a-InGaZnO4 cooled at a rate of 270 × 10¹² K/s, O atom (bonded to 2 In and 1 Ga; 1.64 Å from the defect) at interstitial H (charge -1; as a hydroxyl; nearest metals Ga at 2.5 Å, Ga at 2.6 Å, Zn at 2.6 Å, In at 2.7 Å and Ga at 2.8 Å) by LAK on r2SCAN geometries (remark: such values missed their lab check; a learned potential made the glass; it may ionize in a larger cell; metals trap two of the electrons, and in HSE06 such forms are almost never as stable as charge +1; includes a lasting rearrangement of the glass) => ¹⁷O quadrupolar coupling constant C_Q -3.30 MHz